Simulation summary

r²SCAN gives a Bi atom occupying a S lattice site (site 1 of 2) in S2 Ta1 in No. 166 (1 in 16) (remark: doubtful: it includes the strain energy of another functional's geometry) a substitution energy of 2.49 eV.
PBEsol predicts that a Si atom occupying a Sb lattice site (next to 4 Ga) in Al1 Ga3 P1 Sb3 in No. 38 (1 in 12) has a substitution energy of 0.54 eV.
PBEsol predicts that a Pb atom occupying a Sb lattice site in Mn2 Ni9 Sb1 in No. 123 (1 in 4) has a substitution energy of 1.33 eV.
r²SCAN+rVV10 gives a Ga atom occupying a Pt lattice site in Fe4 Pt1 in No. 87 (1 in 5) (remark: doubtful: it includes the strain energy of another functional's geometry) a substitution energy of 0.38 eV.
HSE06 predicts that Mg substituting for Al (site 2 of 6) in GaAl6NP6 in Cm (1 in 18) (remark: doubtful) has a substitution energy of 1.75 eV.
rMS-RPBEl gives a B atom occupying a C lattice site (next to 6 V) in C1 Si1 Ta1 V1 in No. 164 (1 in 8) a substitution energy of 0.23 eV.
PET-OMAD-S (machine-learned potential) gives Y substituting for Mg in MgB4 in Pnma (1 in 8) a substitution energy of -1.60 eV.
OFR2 gives a La atom occupying an Y lattice site (next to 6 S) in S2 Se1 Y3 in No. 164 (1 in 12) (remark: doubtful: it includes the strain energy of another functional's geometry) a substitution energy of -0.30 eV.
HSE06 gives a Hg atom occupying a Cd lattice site in zinc-blende CdSe in No. 216 (1 in 16) (remark: doubtful: it includes the strain energy of another functional's geometry) a substitution energy of 0.91 eV.
r²SCAN+SOC gives a Mg atom occupying a Ti lattice site (site 2 of 2) in C4 Ta1 Ti4 V3 in No. 160 (1 in 8) a substitution energy of 1.82 eV.
r²SCAN predicts that a Nb atom occupying a Hf lattice site in Hf2 La1 Na1 O6 in No. 44 (1 in 8) (remark: doubtful) has a substitution energy of 3.18 eV.
HSE06 predicts that an Ag atom occupying a Mo lattice site in scheelite-type BaMoO₄ (1 in 4) has a substitution energy of 14.65 eV.
HSE06 gives an Al atom occupying a Sn lattice site in Co1 Sn1 Ti4 in No. 124 (1 in 4) a substitution energy of -0.51 eV.
r²SCAN+rVV10 predicts that a Bi atom occupying a Ca lattice site in Ca1 Cr1 F6 in No. 148 (1 in 4) has a substitution energy of 4.09 eV.
HSE06 predicts that a Co atom occupying a Ni lattice site in Ni4 P4 Ti5 in No. 2 (1 in 8) has a substitution energy of 0.83 eV.
HSE06 gives Al substituting for Cd (site 2 of 4) in Mg2Cd4S5Se in Cm (1 in 12) (remark: doubtful: it includes the strain energy of another functional's geometry) a substitution energy of 0.57 eV.
r²SCAN+rVV10 gives a Si atom occupying a Ga lattice site in Ga1 In2 P2 Sb1 in No. 44 (1 in 5) (remark: doubtful) a substitution energy of 1.53 eV.
HSE06 gives Sb substituting for Sn in Pb5Sn2Se7 in P-1 (1 in 4) (remark: doubtful: it includes the strain energy of another functional's geometry) a substitution energy of 0.98 eV.